Simulation summary

Formula	Space group	System	Theory	Remark	Result
interstitial V in amorphous Mo2C	-	atom relaxed after insertion at the largest voids, unweighted mean over sites	r2SCAN	a learned potential made the glass	net Bader charge on V in the relaxed resting position 0.96 e; Bader volume of V at rest 9.3 Å³; μ(V) at the equilibrium site 0 μ_B; shortest interatomic distance from V after relaxation 2.02 Å
V atom occupying an Mo site in amorphous MoN	-	average over sites	r2SCAN	a learned potential made the glass	Bader charge of V 1.50 e; Bader volume of V 8.7 Å³; magnetic moment per V atom 0.2 μ_B; d_min(V–X), X = any neighbouring atom 1.93 Å
TiC	Fm-3m	V migration by the interstitial mechanism	r2SCAN	-	q_Bader(V) at the transition state 1.09 e; V magnetic moment at the saddle point 0 μ_B; relaxation volume at the saddle point 20.8 Å³; nearest vanadium-carbon distance at the transition state 1.84 Å; nearest vanadium-titanium distance at the transition state 2.01 Å
one V atom on free-standing monolayer 1H-MoS2 with Re in place of one Mo	-	where it lands	r2SCAN+rVV10	-	Bader charge of V 1.09 e; m_Hirshfeld(V) 2.92 μ_B; total magnetic moment 4 μ_B; d_min(V–S) 2.26 Å; d_min(V–Re) 2.77 Å